Ziman's formula (on r²SCAN's electron-phonon coupling, with PBEsol's spin-orbit correction) run on Pd12TaY3 [P4/mmm] finished: r2SCAN phonon-limited temperature coefficient of resistivity α at room temperature with any correction for spin-orbit coupling = 0.355 % per K
DFT (r2SCAN) run on AlZr2C MAX phase, (0001)-oriented surface finished: γ_surf = 1.90 J/m2
r²SCAN+rVV10 run on ScRbF4 [Cmcm] finished: calculated density = 3.29 g/cm3, energy relative to competing phases = 21 meV atom⁻¹, cohesive energy E_c = 5.34 eV per atom
DFT (r2SCAN) run on Na2Y2O7B2 [P21/c] finished: calculated band gap E_g = 5.12 eV
hybrid DFT (HSE06) run on Mg2AsN3 [Cmc21] finished: calculated E_g^dir = 4.05 eV
r²SCAN, from the optical spectrum run on Th2SeI2 [R-3m] finished: Drude plasma frequency = 3.22 eV
DFT (r2SCAN) run on KNb3O8 [P21/c] finished: percentage of the positive CTE contribution offset by negative-Grüneisen modes at room temperature (r2SCAN) = 3 %, mean linear thermal expansion coefficient at room temperature within the full quasi-harmonic approximation (r2SCAN) = 9.9 ppm/°C, relaxation strength for thermoelastic damping (TED) at room temperature from r2SCAN = 6.90 parts per thousand
r²SCAN+rVV10 run on In2AlP3 [Imm2] finished: magnetic moment per atom = 0.00 μB/atom
Boltzmann equation in PET-MAD, on a structure that the potential relaxed and DFT didn't run on LuYO4 [Cm], temperature: 300 finished: ratio of coherences' conductivity κ_C to total lattice thermal conductivity at room temperature (Boltzmann equation, machine-learned force field) = 1.29 %, relative contribution of four-phonon processes to the scattering of heat-carrying modes at room temperature, from the Boltzmann transport equation with a machine-learned potential = 3.4 %, phonon MFP at 50% of cumulative κ_L at room temperature from the Boltzmann transport equation with an MLIP = 38.1 nm, MLIP lattice thermal conductivity in the a direction at room temperature from the phonon BTE = 14.37 W/mK, κ_lat along the b axis at room temperature from the phonon Boltzmann equation with a machine-learned potential = 13.73 W/mK, c-axis lattice thermal conductivity at room temperature from the Boltzmann transport equation with a machine-learned potential = 9.93 W/mK
DFT (r2SCAN) run on TaGaO4 [Pnc2] finished: G = 85 GPa, Young's modulus (Y) = 226 GPa
DFT (r2SCAN) run on full-Heusler MnPd2Sb finished: B_0 = 133 GPa
DFT (r2SCAN) run on triclinic Mo2Ag2O7 finished: calculated density = 5.72 g/cm3, energy relative to competing phases = 17 meV atom⁻¹, cohesive energy E_c = 4.93 eV per atom
DFT (r2SCAN) run on Mg2BaS3 [Immm] finished: calculated density = 3.37 g/cm3, energy relative to competing phases = 23 meV atom⁻¹, cohesive energy E_c = 4.29 eV per atom
DFT-PBEsol run on BeZnTe2 [I-42d], temperature: 300 finished: PBEsol phonon thermal conductivity in the c direction at room temperature from the Boltzmann transport equation = 16.03 W/mK
DFT (r2SCAN) run on Ta2KTe4 [C2/m] finished: ratio of the two largest principal plasma energies (smaller/larger) = 0.53, solar-weighted absorptance of a planar surface = 66 %, plasmonic figure of merit −ε′/ε″ at 1550 nm = 0.00, optical reflectivity at a wavelength of 1550 nm = 39 %, polarization-dependent reflectance difference (1550 nm) = 44 points
hybrid DFT (HSE06) run on Nb2CaO4 [Pbcm], temperature: 300 finished: HSE06 κ_ph(300 K) along the crystallographic c axis from the Peierls–Boltzmann equation = 31.98 W/mK
r²SCAN+rVV10 run on Tl2Li2GeTe4 [Fmm2] finished: static dielectric constant κ = 25.8
r²SCAN+U run on TiV2O6 [Pbcn] finished: maximum on-site magnetic moment = 0.82 μB, μ_0M = 0.26 T, energy of the lowest non-ferromagnetic order relative to the ferromagnetic state = 1.9 meV per magnetic atom
DFT (r2SCAN) run on Zn2GeSiN4 [P21] finished: calculated density = 5.53 g/cm3, energy relative to competing phases = 6 meV atom⁻¹, cohesive energy E_c = 4.48 eV per atom
vdW-DF-cx run on La4P2Cl3 [P-3m1] finished: calculated density = 4.87 g/cm3, energy relative to competing phases = 4 meV atom⁻¹, DOS(E_F) = 0.45 per eV per atom
DFT (r2SCAN) run on CdCu2GeTeS3 [Cm] finished: κ_L along the highest-κ direction at room temperature (r2SCAN, BTE) = 3.73 W/mK
DFT (r2SCAN) run on PdYGe2 [Immm] finished: B_0 = 109 GPa
DFT (r2SCAN) run on Cu2O [Pn-3m], (110) surface finished: γ_surf = 0.99 J/m2
r²SCAN+U run on Dy3CrO6 [R-3] finished: calculated density = 7.88 g/cm3, energy relative to competing phases = 31 meV atom⁻¹